Computed values

Q: What does r²SCAN with the gap of HSE06, with independent particles give for YSb3Se6 in P21/m?
A: The maximum refractive index over all polarization directions at a wavelength of 1310 nm is 3.53.

Task: estimate the r²SCAN+rVV10 result for La₃Pb in Pm-3m, #221.
Answer: enthalpy of formation -0.50 eV/atom

Task: estimate the r²SCAN+rVV10 result for a (001)-oriented surface of K₂NaGaH₂F₄ in I4/mmm, #139.
Answer: surface energy 0.53 J m-2

Task: estimate the r²SCAN result for Ni2BeGa in P4/mmm (spin-orbit: if heavy).
Answer: r2SCAN resistivity of a square wire of width 8 nm at room temperature, including any spin-orbit correction 15.7 uOhm cm

Task: estimate the r²SCAN result for ScHfSiAs in R3m, #160.
Answer: net magnetic moment μ 0.00 μB/atom

Task: estimate the r²SCAN result for TaNiGa in Pnma, #62.
Answer: volumetric mass density 12.20 g/cm^3, energy above the convex hull of competing phases 50 meV atom⁻¹, atomization energy per atom 5.50 eV/atom and density of states at the Fermi energy 0.17 per eV per atom

Q: What does r²SCAN give for Rh₃Zn₂Si in P-3m1, #164?
A: The bulk modulus B0 is 222 GPa.

Task: estimate the r²SCAN, at 300 K with vibrations result for MgAl₂Nb₄O₁₀ in Pnnm, #58.
Answer: vibrationally corrected r²SCAN volume at room temperature 11.13 Å^3/atom